{"compound": "heavily rhenium-doped ZnO (P63mc, 2.78% of the zinc replaced, 1.2×10²¹ dopant atoms/cm³)", "system": "periodic neutral dopants, r2SCAN lattice of the undoped material, dopant site symmetry 1, SOC not included", "method": "TASK on r²SCAN geometries", "remark": "not checked against measurements; another form is close in energy, and other methods may prefer it", "band center of the minority-spin Re d impurity band in the conduction band relative to E_VBM [eV]": 4.25, "minimum energy of the minority-spin Re d band within the conduction band, measured from the valence-band edge [eV]": 3.51, "maximum energy of the minority-spin Re d level within the conduction band above the VBM [eV]": 5.40, "fractional occupation of the conduction-band Re d level in the minority spin channel [%]": 0.0, "on-site Re contribution to the minority-channel Re d state in the conduction band [%]": 59}